Crystal & Symmetry & Theory & Result \\
\hline
ordered Ba$_{0.75}$Sr$_{0.25}$O & Amm2 & r2SCAN & magnetic moment per atom 0.0 Bohr magnetons per atom \\
Ga$_2$Co$_5$Mn & I4/mmm & PBEsol+DMFT at 600 K with a fixed double counting & magnetic-ion share of the DMFT DOS at the gap edge where that share is smaller (0 if gapless or if a wide band sets the gap) 0.00 % \\
Ag4HfTe4 & I-42m & r2SCAN & G 14 GPa; elastic modulus 37 GPa \\
LiK$_2$Sb & Cmcm & r²SCAN+rVV10 & ρ 2.46 g/cm3; decomposition energy (negative if stable) 7 meV per atom; E$_{coh}$ per atom 2.18 eV per atom \\